Simulation summary

Formula, Symmetry, Method, Result
VNICl3, "P-1, #2", r²SCAN+U+rVV10, 3d orbital population per V atom (occupied states) 3.3; centre of gravity of the occupied V 3d states with respect to the top of the valence band -2.86 eV; 2p orbital population per N atom (occupied states) 3.6; centre of gravity of the occupied N 2p states with respect to the top of the valence band -3.45 eV; 5p orbital population per I atom (occupied states) 4.4; centre of gravity of the occupied I 5p states with respect to the top of the valence band -1.57 eV
Y5GaS9, "P-1, #2", r²SCAN+rVV10, stiffness coefficient c44 26.7 GPa; stiffness coefficient c55 25.6 GPa; stiffness coefficient c66 40.2 GPa; stiffness coefficient c14 -2.0 GPa; stiffness coefficient c15 4.0 GPa; stiffness coefficient c16 -1.2 GPa
Y2Au2Si3, Cmcm, DFT (r2SCAN), unscreened free-carrier plasma energy ħω_p 2.85 eV; lowest bare plasma energy over all polarisations 2.04 eV; lowest plasmon frequency 15.27 eV; absorptance averaged over the solar spectrum in the opaque limit 46 %; T_vis of a 10 nm film 21 %; hyperbolic bandwidth 0.00 eV
C20H18Br2O4, "P-1, #2", hybrid DFT (HSE06), calculated minimum direct band gap 3.79 eV; calculated E_g^SOC 3.65 eV
KMgMnCl5, C2/c, r²SCAN+U+rVV10 shifted to the HSE06 gap, refractive index along the a axis at 589 nm 1.67; refractive index for 589 nm light polarised parallel to the b-axis 1.69; refractive index at 589 nm normal to the ab plane 1.70
La6AuAl2, "P-62m, #189", DFT (r2SCAN), 5d orbital population per La atom (occupied states) 2.3; occupied La 5d band centre relative to E_F -1.21 eV; 4f orbital population per La atom (occupied states) 0.1; occupied La 4f band centre relative to E_F -0.86 eV; 5d orbital population per Au atom (occupied states) 9.4; occupied Au 5d band centre relative to E_F -5.07 eV
C8H12I2N4Se2, "P-1, #2", r²SCAN+rVV10, volume 13 Å3/atom
L12 FePt3, -, DFT (r2SCAN), density of states at the Fermi energy 0.73 per eV per atom
K4Y3ScSe8, "R-3m, #166", r²SCAN+rVV10, ΔE_hull 7 meV per atom; E_coh 4.67 eV per atom; D_calc 4.10 g/cm3
CaAu6Zn3, "P1, #1", DFT (r2SCAN), ratio of absorption cross-section to particle volume for a small sphere suspended in water at wavelengths of 400 to 700 nm 27 μm²/μm³; ratio of absorption cross-section to particle volume for a small sphere suspended in water at wavelengths of 700 to 1350 nm 2.7 μm²/μm³
Cs2YGaBr6, P21/c, r²SCAN+rVV10, 5p orbital population per Cs atom (occupied states) 6.0; centre of gravity of the occupied Cs 5p states with respect to the top of the valence band -7.55 eV; 4d orbital population per Y atom (occupied states) 1.7; 4s orbital population per Ga atom (occupied states) 1.9; centre of gravity of the occupied Ga 4s states with respect to the top of the valence band -2.83 eV; 4p orbital population per Ga atom (occupied states) 1.0
Ti8Mo2Ir, "C2/m, #12", DFT (r2SCAN), stiffness coefficient c44 53.6 GPa; stiffness coefficient c55 59.2 GPa; stiffness coefficient c66 64.2 GPa; stiffness coefficient c15 -1.7 GPa; stiffness coefficient c25 9.4 GPa; stiffness coefficient c35 10.3 GPa
La2SbS5, Pbam, DFT (r2SCAN), total DOS at the Fermi energy calculated with SOC 0.19 per eV per atom
CeSCl, "P21/c, #14", r²SCAN+rVV10, electron band mass 18.00 m₀
CsAuTiSe3, "C2/m, #12", r²SCAN+rVV10, mean Bader atomic volume of cesium 39.7 Å3; mean Bader atomic volume of gold 27.5 Å3; mean Bader atomic volume of titanium 10.4 Å3; mean Bader atomic volume of selenium 36.2 Å3
ordered LaPd2Ga1.5Al0.5, "P-4m2, #115", DFT (r2SCAN), EFG V_zz (La) 3.04 ×10²¹ V/m²; EFG asymmetry (La) 0.33; La quadrupolar coupling magnitude 15.1 MHz; max. NQR freq. (La) 3.21 MHz; EFG V_zz (Al) -0.72 ×10²¹ V/m²; EFG asymmetry (Al) 0.00
BaIr3Ge2, "P6/mmm, #191", DFT (r2SCAN), CIELAB lightness 83; CIELAB red-green coordinate a* -5; CIELAB b* 12; chroma (C*_ab) 13
Mn5PdPt4, Pmmm, DFT (r2SCAN), unscreened plasma frequency 2.54 eV; root-mean-square Fermi velocity 6.51 ×10⁵ m/s; resistivity–mean free path product (ρλ) 53.4 ×10⁻¹⁶ Ω m²; minimum plasma frequency 2.28 eV; largest principal plasma frequency 2.67 eV; ρλ product along the best axis 46.3 ×10⁻¹⁶ Ω m²
BaCuAlP2, "Cmme, #67", DFT (r2SCAN), 5p orbital population per Ba atom (occupied states) 6.0; centre of gravity of the occupied Ba 5p states with respect to the top of the valence band -13.86 eV; 3d orbital population per Cu atom (occupied states) 9.8; centre of gravity of the occupied Cu 3d states with respect to the top of the valence band -2.29 eV; 3p orbital population per Al atom (occupied states) 1.9; 3p orbital population per P atom (occupied states) 4.4
Na2MoF5, "C2/c, #15", r²SCAN+U shifted to the HSE06 gap, absorption threshold for vertical transitions at α = 1 μm⁻¹ 4.70 eV; calculated blueshift of the absorption onset from the bandgap 0.72 eV; absorption threshold for vertical transitions at α = 10 μm⁻¹ 7.99 eV; direct contribution to the absorption coefficient at 589 nm 0.00 per μm; maximum theoretical PV efficiency for a 0.5-micrometer-thick absorber (direct absorption only) 0.0 %
Ti3BBi, "Cmcm, #63", DFT (r2SCAN), CIELAB lightness 76; CIELAB red-green coordinate a* -2; CIELAB b* 4; chroma (C*_ab) 5
WCrAl2, "F-43m, #216", DFT (r2SCAN), total DOS at the Fermi energy calculated with SOC 0.09 per eV per atom; cohesive energy with SOC 4.57 eV per atom
Y5Co, "C2/m, #12", DFT (r2SCAN), stiffness coefficient c11 84.4 GPa; stiffness coefficient c12 22.4 GPa; stiffness coefficient c13 21.3 GPa; stiffness coefficient c22 101 GPa; stiffness coefficient c23 27.8 GPa; stiffness coefficient c33 68.5 GPa
CeBr2F, "R3m, #160", r²SCAN+rVV10, VB1–VB2 splitting in the spin channel of the VBM 1.80 eV; magnitude of the VBM offset between spin channels 1.85 eV